{"compound": "La3Cu4P4", "space_group": "Immm", "system": "neutral copper vacancy (4-fold site), calculated in a cell of 33 atoms", "method": "HSE06", "density of states within about 0.4 eV of the Fermi level [states/eV per atom]": 0.290}
{"compound": "Zr2TiSe6", "space_group": "P-3m1", "system": "neutral hydrogen at an interstitial site, calculated in a cell of 36 atoms", "method": "rVV10", "density of states within about 0.4 eV of the Fermi level [states/eV per atom]": 0.318}